Calculated properties

When ZrPSe (Immm) is calculated with GGA-PBEsol (remark: without LO-TO splitting), the ω_max(Γ) is 363 cm⁻¹.

When ordered Mg0.25Zn0.75O (P-4m2) is calculated with MACE-MPA-0 (machine-learned potential), the lowest optical phonon frequency at Γ (imaginary shown as negative) is 103.3 cm⁻¹.

We ran OFR2 on CsCl-type RhIn (Pm-3m) (+1.6% biaxial strain in the (110) plane) and found that its DOS within ~0.2 eV of EF is 0.568 states/eV per atom, its ⟨vF⟩ is 4.162 10⁵ m/s, its strain energy is 5.342 meV atom⁻¹ and its mean in-plane normal stress in the tension-positive convention is 3.313 GPa.

When NiRu3Y2 (R-3m) is calculated with r²SCAN, the atomic volume is 17.0 Å3/atom.

When LiTiNO (P-6m2) is calculated with r2SCAN50, the theoretical band gap Eg is 4.46 eV.

When Ag3PtSc4 (P4/mmm) is calculated with PET-OMat-S (machine-learned potential), the elastic stiffness c44 is 43.21 GPa, the Poisson's ratio (Voigt–Reuss–Hill average) is 0.357, the longitudinal acoustic velocity (polycrystalline average) is 4.093 km s⁻¹, the S-wave velocity of the polycrystalline material is 1.928 km s⁻¹ and the Debye temperature from elastic constants is 239.0 K.

We ran PET-OMat-S (machine-learned potential) on RhCuHf2 (P4/mmm) and found that its elastic stiffness c11 is 140.4 GPa, its elastic stiffness c12 is 173.6 GPa, its elastic stiffness c13 is 129.8 GPa, its elastic stiffness c33 is 167.5 GPa and its elastic stiffness c44 is 43.93 GPa.

We ran HSE on HgCd3MgSeTe4 (Cm) and found that its ΔHf is -0.64 eV atom⁻¹.

When AlAuHf (F-43m) (ε_biax = +1% in the (001) plane) is calculated with r²SCAN, the strain energy is 2.584 meV atom⁻¹ and the mean in-plane normal stress in the tension-positive convention is 2.046 GPa.

We ran BLYP on ScRuNiIn (F-43m) and found that its lowest optical phonon frequency at Γ (imaginary shown as negative) is 138.1 cm⁻¹.

We ran PET-OMat-S+D3(BJ) (machine-learned potential) on Al2In3P3As2 (R3m) and found that its VRH shear modulus G is 33.41 GPa, its VRH Young's modulus is 86.04 GPa, its elastic stiffness c11 is 117.3 GPa, its elastic stiffness c12 is 45.06 GPa, its elastic stiffness c13 is 37.58 GPa and its elastic stiffness c33 is 132.8 GPa.

When HfTaW2Si2 (Fmm2) is calculated with AM05, the atomic volume is 15.3 Å3/atom.